Computed values

DFT-HSE06 run on Al2Ga2Yb [I4/mmm, no. 139] finished: electronic DOS in a window of about ±0.4 eV centered on the Fermi energy = 0.271 states/eV per atom
DFT (LDA) run on Ba2InO6W [Fm-3m, no. 225] finished: electronic DOS in a window of about ±0.4 eV centered on the Fermi energy = 0.578 states/eV per atom
vdW-DF3-opt2 run on AgRh2Sc3 [P4/mmm, no. 123], neutral silver vacancy (V_Ag), cell size N_atoms = 24 finished: electronic DOS in a window of about ±0.4 eV centered on the Fermi energy = 0.709 states/eV per atom
r2SCAN+SOC run on La2NiS [Cmcm, no. 63] finished: electronic DOS in a window of about ±0.4 eV centered on the Fermi energy = 0.748 states/eV per atom
r2SCAN+SOC run on Y3Pt2AgIn3 [P31m], neutral In vacancy, 27-atom cell finished: electronic DOS in a window of about ±0.4 eV centered on the Fermi energy = 0.497 states/eV per atom
DFT-r2SCAN run on NbRh [Pmma, no. 51] finished: electronic DOS in a window of about ±0.4 eV centered on the Fermi energy = 0.851 states/eV per atom
optB86b-vdW run on antiperovskite CNi3Zn, lithium dopant on a zinc site (Li_Zn), site fraction 1/8 finished: electronic DOS in a window of about ±0.4 eV centered on the Fermi energy = 0.610 states/eV per atom
DFT-r2SCAN run on Ir3Zn2 [R-3m, no. 166], gallium dopant on a zinc site (Ga_Zn), site fraction 1/14 finished: electronic DOS in a window of about ±0.4 eV centered on the Fermi energy = 0.626 states/eV per atom
rev-vdW-DF2 run on TaW2 [I4/mmm, no. 139], neutral nitrogen interstitial defect (N_i), cell size N_atoms = 27 finished: electronic DOS in a window of about ±0.4 eV centered on the Fermi energy = 0.378 states/eV per atom
HSEsol run on O2Sc5 [C2/c, no. 15] finished: electronic DOS in a window of about ±0.4 eV centered on the Fermi energy = 0.671 states/eV per atom
vdW-DF-cx run on Te2V3 [I4/mmm, no. 139] finished: electronic DOS in a window of about ±0.4 eV centered on the Fermi energy = 0.722 states/eV per atom
vdW-DF2 run on Ca5Ir3O12 [P-62m, no. 189], strontium dopant on a calcium site (Sr_Ca) (6-fold site), site fraction 1/10 finished: electronic DOS in a window of about ±0.4 eV centered on the Fermi energy = 0.554 states/eV per atom
HSE12s run on Al6CoCu3Ni2 [Cmmm, no. 65] finished: electronic DOS in a window of about ±0.4 eV centered on the Fermi energy = 0.183 states/eV per atom, DOS spin polarization near E_F = -17.91 %, maximum spin magnetic moment on a single atom = 1.635 μB
WC run on Ag3Al5 [P3m1, no. 156] finished: electronic DOS in a window of about ±0.4 eV centered on the Fermi energy = 0.361 states/eV per atom
DFT-HSE06 run on Ag3PtAu4Al8 [P1] (remark: doubtful) finished: electronic DOS in a window of about ±0.4 eV centered on the Fermi energy = 0.184 states/eV per atom
DFT-HSE06 run on Ge5Si2C [Cmm2], As substituting for C, 1 in 4 finished: electronic DOS in a window of about ±0.4 eV centered on the Fermi energy = 0.143 states/eV per atom
DFT-r2SCAN run on Sc4TiAs5 [I4/m], neutral Sc vacancy, 40-atom cell finished: electronic DOS in a window of about ±0.4 eV centered on the Fermi energy = 0.224 states/eV per atom
r2SCAN+rVV10 run on Ca2MgRh3 [P63/mmc, no. 194] finished: electronic DOS in a window of about ±0.4 eV centered on the Fermi energy = 0.779 states/eV per atom
DFT-r2SCAN run on Al2B2Fe [P4/mbm, no. 127] finished: electronic DOS in a window of about ±0.4 eV centered on the Fermi energy = 0.322 states/eV per atom, DOS spin polarization near E_F = 4.19 %, maximum spin magnetic moment on a single atom = 0.501 μB
SOGGA run on As2Nb5Si [C2/c, no. 15] finished: electronic DOS in a window of about ±0.4 eV centered on the Fermi energy = 0.559 states/eV per atom
optB88-vdW run on In2BNP2 [P3m1], Ge substituting for B, 1 in 4 finished: electronic DOS in a window of about ±0.4 eV centered on the Fermi energy = 0.137 states/eV per atom
DFT-HSE06 run on La3Rh2In3 [P-1], neutral La vacancy (14-fold site), 32-atom cell finished: electronic DOS in a window of about ±0.4 eV centered on the Fermi energy = 0.453 states/eV per atom
SCAN+rVV10 run on Co2Ga3Sr [Cmcm, no. 63] finished: electronic DOS in a window of about ±0.4 eV centered on the Fermi energy = 0.682 states/eV per atom
optB88-vdW run on BaP2Pd4Sn [P4/mmm, no. 123], neutral palladium vacancy (V_Pd), cell size N_atoms = 32 finished: electronic DOS in a window of about ±0.4 eV centered on the Fermi energy = 0.555 states/eV per atom